Y5GaS4 (I4/m) by phonons alone in r2SCAN, at 300 K => mean free path of electrons at 300 K in r2SCAN 8.7 nm
Y2CTe (P6_3/mmc) by r2SCAN => density 5.86 g/cm³, energy above competing phases -33 meV/atom, cohesive energy 5.63 eV/atom, states at Fermi level 0.09 per eV per atom
Ag2PtF6 (P-31m) by r2SCAN => density 6.58 g/cm³, energy above competing phases -62 meV/atom, cohesive energy 3.31 eV/atom
Al4SiC4 (P63mc) by HSE06 => net moment 0.00 μB per atom
Hf3CS3 (R3m) by Meep, on r2SCAN => wire-grid extinction ratio at 365 nm 19.2 dB, wire-grid transmittance at 365 nm 68 %
Sr3BiO (Pm-3m) by r2SCAN+rVV10 => density 6.00 g/cm³, energy above competing phases 132 meV/atom, cohesive energy 3.94 eV/atom, states at Fermi level 0.51 per eV per atom
KMnBr3 (Pnma) by r2SCAN+U+rVV10 => calculated least direct gap 3.76 eV
HgIn2Te2 (P2_1/m), (001) face by r2SCAN+rVV10 => surface energy 0.37 J/m²
RhTi3S6 (R-3), (0001) face by r2SCAN => work function 4.90 eV
BaGe3 (P63/mmc) by r2SCAN => volume 26.1 Å³ per atom
Sb3Te2S2 (C2/m) by r2SCAN+rVV10 => density 5.49 g/cm³, energy above competing phases 120 meV/atom, cohesive energy 2.86 eV/atom, states at Fermi level 0.24 per eV per atom
GeSi7 (P-43m) by r2SCAN+rVV10 => density 2.75 g/cm³, energy above competing phases 4 meV/atom, cohesive energy 4.72 eV/atom